With PBEsol on HSE06 geometries, we obtain for a vanadium-for-B substitution in boron nitride (space group F-43m, No. 216) (charge -1, spin 3/2, about C3v symmetry, nucleus: B with 4 N at 1.50 to 1.59 Å, 2.57 Å from the atom with the most spin, mean of 3 alike) an a_iso(¹¹B) of 3.60 MHz, a b(¹¹B) (A∥ = a + 2b) of 1.21 MHz and a N↑ − N↓ in the atom's Voronoi cell of 0.019 electrons.